Simulation summary

Formula	System	Functional	Remark	Activation barrier from the adsorbed reactant [eV]
decomposition of adsorbed CH₂C(O)O to adsorbed CH₂ and adsorbed CO₂ on the Ni(111) surface	-	r2SCAN+rVV10//rev-vdW-DF2	the same calculation in rev-vdW-DF2 missed its lab check	0.81
reaction Al(CH3CH(CH2)CH3)3* → Al(CH3CH(CH2)CH3)2* + CH3CH(CH2)CH3* on Al/Ni-terminated NiAl(110) precovered with 3.0 (Cp) per nm²	simulation cell of 1.64 nm² in the surface plane	RPBE//rev-vdW-DF2	it may split as it lands; the barrier may be too high, as the path starts above the reactants' lowest state; the saddle has no imaginary mode on a rigid slab; the reactant is unbound in this method, so this means little	3.02
splitting of chemisorbed SiBrN(CH₃)₂ into adsorbed SiN(CH₃)₂ and a bromine adatom on Si-terminated Mo₃Si(110)	-	r2SCAN+rVV10//rev-vdW-DF2	the same calculation in rev-vdW-DF2 missed its lab check	0.53
the reaction PH2* → PH* + H* on Rh(111)	-	optB88-vdW//rev-vdW-DF2	the same calculation in rev-vdW-DF2 missed its lab check; the saddle is mainly another motion than the bond's breaking	0.12